Calculations on polar orthorhombic (Pca21) ZrO₂ with Ca on 3.12% of the cation sites and compensating vacancies on 1.56% of the O sites ((111)-oriented film at +1% epitaxial strain, biaxial, one Zr₃₁CaO₆₃ special quasirandom structure, uniform switching through the Pbcm phase, oxygen ions passing through the cation planes) with DFT (r2SCAN) (remark: the same calculation in r2SCAN+rVV10 missed its lab check; real films switch at far lower fields) yield an ideal coercive field from the steepest point of the switching energy profile, forward of 16.3 MV/cm and an intrinsic switching field from the maximum slope of the energy path, backward of 15.3 MV/cm.

With ωB97M-V//ωB97X-D3(BJ), we obtain for the gas-phase dissociation GaMe(NCO)⁺ → GaMe⁺ + NCO (remark: not checked against measurements) a dissociation energy (T = 0 K) of 3.73 eV.

With rev-vdW-DF2, we obtain for the band of the antisymmetric Ge-H stretch of GeH3 bonded to Ge (2 modes per cell) at the reacting site after the step GeH4(g) → GeH3* + H* (at the two atoms of one dimer (bare Si and bare Ge)) on H/Si(001)-(2×1) (fully covered apart from the reacting sites) (supercell cross-section 2.4 nm²) (remark: the product may have lower forms) a mean length of the bonds involved in the stretch of 1.542 Å.

With ωB97M-V//ωB97X-D3(BJ), we obtain for dissociative ionization of gas-phase BHCl by electron impact to give BH⁺ + Cl + 2e⁻ (remark: not checked against measurements) a thermodynamic threshold energy at 0 K of 14.14 eV.

With r2SCAN+rVV10, we obtain for tetragonal (P42/nmc) ZrO₂ doped with 3.12 at.% Si (cation basis) (0 GPa, Zr₃₁SiO₆₄ quasirandom supercell, single configuration) (remark: not checked against measurements) a Hill-averaged bulk modulus of 193 GPa and an isotropic aggregate shear modulus, (GV + GR)/2 of 67 GPa.

With HSE06 ΔSCF on r2SCAN+rVV10 geometries, we obtain for an N atom (bonded to 2 C and Zr) of intact adsorbed ZrCp(NMe2)3 on bare α-Al2O3(0001) (coverage 0.73 per nm²) (remark: not checked against measurements; partly dissociated, with a bond stretched by over 18%; at best metastable, as a reacted form is lower) a N 1s XPS peak shift on the binding-energy scale, referenced to the N site bonded to 2 C and Zr in the gas-phase ZrCp(NMe2)3 precursor of -0.06 eV.

Calculations on vacant O site in amorphous In–Ga–Zn oxide (In:Ga:Zn = 2:1:3) (162-atom supercell, sample 2) with DD-PBE0 (remark: a learned potential made the glass; not checked against measurements; corrected for the glass's own relaxation) yield an activation energy for long-range migration out of the deepest trap site, charge +2 of 0.95 eV.

Calculations on Gd_Si in 4H-silicon carbide (P6₃mc, hexagonal) (1×10²⁰ cm⁻³ defects of charge -1 on quasi-cubic Si sites of the 4H lattice, ignoring scattering by free carriers) with HSE06 (partly with r2SCAN force constants) + T-matrix and Boltzmann transport (remark: the same calculation in r2SCAN missed its lab check on dopants that give free carriers; the defect's scattering is probably a little low; from a small supercell, whose images affect the defect strongly) yield a mean phonon-defect scattering rate at 2 THz (force-constant perturbation only) of 0.68 ns⁻¹, a mean phonon-defect scattering rate at 3 THz (force-constant perturbation only) of 4.4 ns⁻¹, a mean phonon-defect scattering rate at 4 THz (force-constant perturbation only) of 26 ns⁻¹, a mean phonon-defect scattering rate at 6 THz (force-constant perturbation only) of 350 ns⁻¹, a mean phonon-defect scattering rate at 8 THz (force-constant perturbation only) of 120 ns⁻¹ and a mean phonon-defect scattering rate at 12 THz (force-constant perturbation only) of 55 ns⁻¹.

Calculations on the reaction La-O + NH3 → La-NH2 + H-O of one molecule with one La-O bond in amorphous LaAlO3 (at one 2.33 Å bond picked as typical, with the attacked La bonded to 7 O, and the leaving O to 1 Al and 2 La at angles of 98° and 131° to the bond) with r2SCAN+rVV10 (remark: not checked against measurements; a learned potential made the glass; other bonds change too; the search is unsure in glasses with a metal) yield an energy of the molecular precursor state relative to the gas-phase molecule plus the empty glass of 1.45 eV.

With optB88-vdW//rev-vdW-DF2, we obtain for the C2/Mo(321) adsorption system (remark: the same calculation in rev-vdW-DF2 missed its lab check) a formation energy w.r.t. CH₄(g) + H₂(g) of 1.75 eV.

With r2SCAN on r2SCAN+rVV10 geometries, we obtain for the reaction Si-O + HF → Si-F + H-O of one molecule with one Si-O bond in amorphous phase of Si₄O₅N₂ (attack at the Si of one SiO3N1 unit, 1.64 Å bond picked for low saddle-point energy, leaving O shared by 2 Si with a bridging angle of 94°) (remark: the same calculation in r2SCAN+rVV10 missed its lab check on reaction energies; a learned potential made the glass) an overall reaction energy from the free gas molecule and guest-free glass to the product (negative if downhill) of -1.08 eV.

With PBE0-D3(BJ)//ωB97X-D3(BJ), we obtain for gaseous Mo(OH)2⁻ (quartet, anion of: dihydroxomolybdenum) a quartet-to-sextet electronic energy change of 0.07 eV.

Calculations on NaCl-type MgO with 1 Be substituted for Mg per 16 formula units ((111) film clamped to the lattice of TiN, space group Cm, pseudocubic axes a ≤ b ≤ c) with PBEsol on r2SCAN+rVV10 geometries (remark: not checked against measurements) yield an average Born effective charge of O along the a axis of -1.97 e, a site-averaged b-axis Born effective charge of oxygen of -1.97 e and an average Born effective charge of O along the c axis of -1.97 e.

Calculations on the gas-phase dissociative ionization e⁻ + C5Me5H → C5Me5⁺ + H + 2 e⁻ (parent molecule: pentamethylcyclopentadiene) with PBE0-D3(BJ)//ωB97X-D3(BJ) yield a thermodynamic threshold energy at 0 K of 9.82 eV.

With DFT-PBEsol, we obtain for YNi₂Si₂ (I4/mmm, tetragonal) (geometry optimized at the r²SCAN level) a ρ₀λ product along a (constant mean free path approximation) of 11.7 ×10⁻¹⁶ Ω m², a ρ₀λ product along c (constant mean free path approximation) of 8.26 ×10⁻¹⁶ Ω m² and a ρ0λ from the directionally averaged conductivity in the constant-mean-free-path approximation of 10.3 ×10⁻¹⁶ Ω m².

Calculations on gaseous NiCl2(C2H4) (name: dichloro(ethylene)nickel) with ωB97X-D3(BJ) yield a centre-to-ligand Ni–Cl distance of 2.122 Å, a centre-to-ligand Ni–C distance of 2.359 Å, a C2H4-Ni-Cl angle of 100 degrees and a Cl-Ni-Cl bond angle of 159 deg.

Calculations on an O atom (of a hydroxyl; neighbours Zn at 2.07 Å (which has 5 O), Zn at 2.24 Å (4 O), In at 2.27 Å (6 O); H at 0.982 Å; 0.98 Å from the defect) at interstitial H (charge -1; as a hydroxyl; nearest metals Zn at 2.3 Å, Zn at 2.4 Å, Ga at 2.5 Å, Ga at 2.6 Å and In at 2.6 Å) in amorphous oxide with a metal composition of In:Ga:Zn = 3:1:1 with DFT (r2SCAN) (remark: such values missed their lab check; a learned potential made the glass; it may ionize in a larger cell; metals trap two of the electrons, and in HSE06 such forms are almost never as stable as charge +1) yield a ¹⁷O quadrupolar coupling constant C_Q of -4.77 MHz and a quadrupole asymmetry parameter η of 0.86.

Calculations on (Y + P)-doped rutile TiO₂ (8-f.u. cell, Ti sites substituted with 1 Y and 1 P) (lowest-energy arrangement identified, zero stress, space group P1, ideal rutile cell setting with a ≤ b) with r2SCAN+rVV10 (remark: not checked against measurements; undoped rutile TiO2 comes out much too soft; includes local shifts around the defects) yield a site-averaged Ti polar displacement δa of 0.062 Å, a site-averaged Ti polar displacement δb of 0.013 Å and a mean polar displacement Δ_Ti along c of 0.098 Å.

Calculations on the aqueous cleavage of the Si-C bond of Si(OH)3-CH(SiH3)2 (a cluster model of SiC or SiCO) by water (3 further explicit waters, in pure water, associative path) with ωB97M-V/SMD//B3LYP-D4 (remark: this method missed its lab check) yield a maximum Gibbs energy rise from the reactants or any minimum to a later transition state at 25 °C of 152.9 kJ/mol and a log10 of the Eyring rate constant per bond (s⁻¹) in pure water at 25 °C of -14.0.

With r2SCAN+rVV10, we obtain for the (001) surface of antipolar orthorhombic (Pbca) Hf0.5Zr0.5O2 (long axis a, with water at a chemical potential of -1.0 eV from a free molecule's energy at 0 K, lowest termination found) (remark: this method missed its lab check) a surface energy of 1.15 J/m².

With DD-PBE0, we obtain for molecular O₂ at an interstitial site in a-Ga-Zn-O (Ga:Zn atomic ratio 1:5) (located by a void, where at net charge 0 it sits as triplet molecular O₂, one O free of metal bonds and the other forming a 2.38 Å Zn–O bond, electron chemical potential at the CBM, gaseous O₂ as reference state) (remark: a learned potential made the glass; not checked against measurements, and a related check on crystals missed; without dispersion; one site in one model) a charged-state formation energy (q = 0) of 0.57 eV and a charged-state formation energy (q = -1) of -1.13 eV.

Calculations on an In atom (bonded to 4 O at 2.01 to 2.12 Å) in amorphous In-Ga oxide (In:Ga = 1:1) (defect-free, quenched sample 4) with r2SCAN with semicore states (remark: such values missed their lab check, which had only other elements; a learned potential made the glass) yield a QCC C_Q for In-115 of -355 MHz.

Calculations on the addition reaction RuOF₄ + H₂ → RuH(OH)F₄ in the gas phase with ωB97M-V//ωB97X-D3(BJ) (remark: spin-contaminated) yield an Eckart tunnelling correction κ at 100 °C for the highest transition state in the singlet channel of 17, an Eckart tunnelling correction κ at 200 °C for the highest transition state in the singlet channel of 4, an Eckart tunnelling correction κ at 300 °C for the highest transition state in the singlet channel of 2.4 and an Eckart tunnelling correction κ at 400 °C for the highest transition state in the singlet channel of 1.8.

With r2SCAN+rVV10//rev-vdW-DF2, we obtain for the reaction 5/2 TiSi(s) + SiHCl3(g) → 7/4 TiSi2(s) + 3/4 TiCl4(g) + 1/2 H2(g) (remark: this method missed its lab check, putting depositions too far uphill) an electronic energy of reaction of -0.23 eV, a reaction free energy at 200 °C with each gas at 1 bar of -0.43 eV, a reaction free energy at 300 °C with each gas at 1 bar of -0.46 eV and a reaction free energy at 400 °C with each gas at 1 bar of -0.50 eV.